DFT results

RuAl(110) (clean surface), surface Ru atom (bonded to 6 Al and 4 Ru, and to P of the adsorbate; 0.1 Å above the adsorbate-free surface's top heavy atom) beside intact adsorbed PH3, surface coverage 1.00 nm⁻²
functional: r2SCAN+rVV10
remark: at best metastable, as a reacted form is lower
min. Ru-Al bond distance: 2.57 Å
distance from Ru to its farthest bonded Al neighbor: 2.66 Å
minimum bond distance r_min(Ru–Ru): 3.01 Å
longest Ru-Ru bond distance: 3.05 Å
length of the Ru-P bond to the adsorbed species: 2.28 Å